First-principles data

Calculations on BaSrAuP (space group F-43m) with DFT-r2SCAN yield a formation energy of -1.03 eV/atom.

Calculations on ScZn2 (space group P6/mmm) with DFT-r2SCAN yield a formation energy of -0.42 eV/atom.

With SOGGA, we obtain for MoNi2 (space group C2/c) a formation energy of -0.05 eV/atom.

Calculations on AsGa4PSb2 (space group Pmm2) with DFT-r2SCAN yield a formation energy of -0.31 eV/atom.